DFT results

Calculations on an N atom (in C12H30N4W; bonded to C and W) of reacted W(NtBu)2(NMe2)2 (turned into C12H31N4OW (with OH from the slab, on Hf and O)) on OH-terminated m-HfO2(-111) (terminal OH: 2.3 nm⁻², bridging OH: 2.3 nm⁻²) (at a coverage of 0.57/nm²) with HSE06 ΔSCF on r2SCAN+rVV10 geometries (remark: its lab check passed, but had no case like this; other products may be lower) yield a core-level N 1s binding energy (from the vacuum level of the adsorbate-free surface, calibrated to one measured line) of 402.59 eV. Calculations on an N atom (in C6H18N3Zr; bonded to 2 C and Zr; one of 3 alike) of the adsorbed product of the step N-H* + Zr(NMe2)4 → N-Zr(NMe2)3* + HNMe2 on (101) facet of SiO2 in the α-cristobalite phase capped with 4.9 NH2 per nm² (at a coverage of 0.61/nm²) with HSE06 ΔSCF on r2SCAN+rVV10 geometries (remark: its lab check passed, but had no case like this; one of several forms of this termination; the surface is metastable, as it has a lower form; the product may have lower forms) yield a core-level N 1s binding energy (from the vacuum level of the adsorbate-free surface, calibrated to one measured line) of 401.90 eV. With r2SCAN ΔSCF on r2SCAN+rVV10 geometries, we obtain for an N atom (bonded to 2 C and Si) of intact adsorbed SiH3(NiPr2) on clean C54-TiSi2(001) slab (at a coverage of 0.64/nm²) (remark: its lab check passed, but had no case like this; the thin slab distorts; the surface is metastable, as it has a lower form; a bond of the surface opens) a core-level N 1s binding energy (from the Fermi level, calibrated to one measured line) of 397.99 eV. With HSE06 ΔSCF on r2SCAN+rVV10 geometries, we obtain for an N atom (bonded to H, C and Si, and to Si of the surface; donating an H bond to N; N-C 1.56 Å, N-Si 1.93 Å, N-surface Si 1.86 Å) of intact adsorbed SiH2(NHtBu)2 on bare β-Si3N4 (0001) surface (at a coverage of 0.67/nm²) (remark: its lab check passed, but had no case like this; the surface is metastable, as it has a lower form; partly dissociated, with a bond stretched by over 18%; at best metastable, as a reacted form is lower) a core-level N 1s binding energy (from the vacuum level of the adsorbate-free surface, calibrated to one measured line) of 404.79 eV and a core-level N 1s binding-energy shift (relative to the substrate's own line) of 2.13 eV. Calculations on an N atom (bonded to 2 H and C, and to Al of the surface) of intact adsorbed EtNH2 on amorphous Al2O3 with 7.2 OH per nm² (coverage 0.90 per nm²) with HSE06 ΔSCF on r2SCAN+rVV10 geometries (remark: one small patch, and a learned potential made the glass; the surface is metastable, as it has a lower form) yield a core-level N 1s binding energy (from the vacuum level of the adsorbate-free surface, calibrated to one measured line) of 406.07 eV. With HSE06 ΔSCF, we obtain for an N atom (bonded to 3 Si at 1.69 to 1.78 Å; 0.0 Å from the defect's centre; 0.2 Å into the Si0.75Ge0.25 from the interface) at an N dangling bond (backed by two Si) (charge +1; 0.2 Å into the Si0.75Ge0.25 from the interface) in a stack of nitrided SiO2 on Si0.75Ge0.25(110) strained to Si (remark: atoms' shifts narrowly missed their lab check; one small model of the interface; the defect has rebonded away from its first site) a core-level N 1s binding energy (from the valence band maximum of Si0.75Ge0.25, calibrated to one measured line) of 397.78 eV. With PBEsol ΔSCF on r2SCAN+rVV10 geometries, we obtain for a surface N atom (bonded to 5 Ti, and to Al of the adsorbate; 0.2 Å above the adsorbate-free surface's top heavy atom; one of 2 alike) beside the adsorbed product of the step AlMe2(OiPr) → AlMe(OiPr)* + Me* on bare TiN(100) (coverage 0.86 per nm²) (remark: its lab check passed, but had no case like this; the program warned about the relaxation's electronic state; the product may have lower forms) a core-level N 1s binding energy (from the Fermi level, calibrated to one measured line) of 397.18 eV and a core-level N 1s binding-energy shift (relative to the substrate's own line) of -0.26 eV. With HSE06 ΔSCF on r2SCAN+rVV10 geometries, we obtain for an N atom (bonded to 2 C and Hf; one of 2 alike) of intact adsorbed Hf(NMe2)4 on hydroxylated monoclinic ZrO2(-111) surface (4.5 bridging OH/nm²) (at a coverage of 0.75/nm²) (remark: its lab check passed, but had no case like this; a bond of the surface opens) a core-level N 1s binding energy (from the vacuum level of the adsorbate-free surface, calibrated to one measured line) of 402.20 eV. Calculations on an N atom (in C4H13N2OTi; bonded to 2 C and Ti, and to Ga of the surface) of the adsorbed product of the step O-Ti(NMe2)3* + H2O → O-Ti(NMe2)2(OH)* + HNMe2 (earlier: Ti(NMe2)4 binds at O-H and loses NMe2 as HNMe2) on amorphous InGaZnO4 with 6.9 OH per nm² (coverage 0.86 per nm²) with r2SCAN ΔSCF on r2SCAN+rVV10 geometries (remark: its lab check passed, but had no case like this; one small patch, and a learned potential made the glass; the surface is metastable, as it has a lower form; the product may have lower forms) yield a core-level N 1s binding energy (from the vacuum level of the adsorbate-free surface, calibrated to one measured line) of 403.24 eV. Calculations on an N atom (bonded to H, C and Si, and to Si of the surface) of intact adsorbed SiH2(NHtBu)2 on bare NiSi(010), in the setting Pnma, whose b is the shortest axis (coverage 0.44 per nm²) with RPBE ΔSCF on r2SCAN+rVV10 geometries (remark: its lab check passed, but had no case like this; the thin slab distorts; the surface is metastable, as it has a lower form) yield a core-level N 1s binding energy (from the Fermi level, calibrated to one measured line) of 399.41 eV. Calculations on an N atom (in C6H18N3Sn; bonded to 2 C and Sn; one of 2 alike) of the adsorbed product of the step N-H* + Sn(NMe2)4 → N-Sn(NMe2)3* + HNMe2 on AlN(10-10), with one NH2 on each top Al and one H on each top N (coverage 1.08 per nm²) with r2SCAN ΔSCF on r2SCAN+rVV10 geometries (remark: its lab check passed, but had no case like this; the product may have lower forms) yield a core-level N 1s binding energy (from the vacuum level of the adsorbate-free surface, calibrated to one measured line) of 401.33 eV, a core-level N 1s binding-energy shift (relative to the substrate's own line) of 0.46 eV, an initial-state part of the N 1s shift (relative to the substrate's own line) of -0.04 eV and a final-state (screening) part of the N 1s shift (relative to the substrate's own line) of 0.50 eV. Calculations on an N atom (bonded to 3 C and Al) of intact adsorbed AlH3(NMe3) on Ru(0001), with a full layer of H in fcc hollows (coverage 0.99 per nm²) with RPBE ΔSCF on r2SCAN+rVV10 geometries (remark: its lab check passed, but had no case like this; the hole is probably overscreened in this small cell) yield a core-level N 1s binding energy (from the Fermi level, calibrated to one measured line) of 401.27 eV.